Calculated properties

We ran r2SCAN on tetragonal MgRhPt2 (P4/mmm) and found that its 4d-projected local density of states at the Fermi level per eV per rhodium atom is 0.93 and its 5d-projected local density of states at the Fermi level per eV per platinum atom is 0.55.

When Sr8In2Sn (Immm) is calculated with r2SCAN, the m(In) is -0.04 Bohr magnetons.

We ran r2SCAN on orthorhombic Y3Ru2Ge7 (Cmmm) and found that its Bader partial charge averaged over Y sites is 1.70 e, its Bader partial charge averaged over Ru sites is -0.95 e and its Bader partial charge averaged over Ge sites is -0.46 e.

When Mn5CuAl6 (Cmmm) is calculated with r2SCAN, the number of electrons in occupied 3d states per Mn atom is 5.8, the mean energy of the filled manganese 3d states measured from the Fermi level is -2.47 eV, the number of electrons in occupied 3d states per Cu atom is 9.7, the mean energy of the filled copper 3d states measured from the Fermi level is -3.87 eV, the number of electrons in occupied 3p states per Al atom is 2.5 and the mean energy of the filled aluminum 3p states measured from the Fermi level is -3.86 eV.

We ran r2SCAN on orthorhombic Ru2AlGe (Pmma) and found that its dip position in the reflection spectrum is 700 nm and its reflectance at the dip minimum is 23 %.

We ran r2SCAN+rVV10 on triclinic C6H4F8N2P4 (P-1) and found that its splitting of the top two valence bands is 0.05 eV.

We ran r2SCAN on cubic cobalt metal (Co) (Im-3m) and found that its mean Bader basin volume V_Bader of Co is 11.0 Å³.

When SmOsSi3 (I4mm) is calculated with r2SCAN, the absorptive part ε_2 of the interband dielectric function averaged from 800 to 2500 nm is 23.